Calculated properties

SCAN predicts that ordered In0.5Al0.5Te (space group Cm, monoclinic) has an effective mass of electrons of 0.30 mₑ. DFT-PBEsol predicts that Ba5 Bi2 O1 Te1 (space group P4/mmm, tetragonal) has an effective mass of electrons of 0.16 mₑ. WC predicts that rock-salt RbF (space group Fm-3m) (+2% uniaxial strain along [001], other dimensions held) has an effective mass of electrons of 0.47 mₑ. DFT (r2SCAN) predicts that LiYbTe2 (space group Fd-3m) has an effective mass of electrons of 0.36 mₑ. WC gives O3 Pb1 Zn2 (space group Immm, orthorhombic) an effective mass of electrons of 0.93 mₑ. PBEsol+D3 predicts that Cl1 H1 O1 Sr1 (space group P6_3mc, hexagonal) has an effective mass of electrons of 0.40 mₑ. DFT (LDA) gives HfSnS4 (space group P-3m1) an effective mass of electrons of 0.52 mₑ. DFT (r2SCAN) gives Zr6MoWN12 (space group Cm) (+0.5% uniaxial strain along [010]) an effective mass of electrons of 0.96 mₑ.